When H2_ad → 2 H_ad on Ru(0001) with a preadsorbed O layer of 11.8 atoms nm⁻² (cell cross-section 1.02 nm^2) is calculated with harmonic transition-state theory on optB88-vdW//rev-vdW-DF2 (remark: the same calculation in rev-vdW-DF2 missed its lab check on clean surfaces' barriers), the common logarithm of the rate constant of the back reaction in s⁻¹ per site, at 300 °C and unit coverages is 9.7 and the common logarithm of the reaction probability per surface collision from the gas phase at 300 °C, layer blocking not included is -4.4.
When the N2H4* + F* → NH2NH* + HF* step on the (110) surface of Mo is calculated with harmonic transition-state theory on RPBE//rev-vdW-DF2, the common logarithm of the rate constant of the back reaction in s⁻¹ per site, at 300 °C and unit coverages is 7.6.
When *SiI2N(CH3)2 → *N(CH3)2 + *SiI2 on the Si-terminated (112) facet of tetragonal-phase MoSi2 is calculated with harmonic transition-state theory on rev-vdW-DF2 (remark: this method missed its lab check on barriers; a pose with a barely broken bond is lower), the common logarithm of the rate constant of the back reaction in s⁻¹ per site, at 300 °C and unit coverages is 10.1.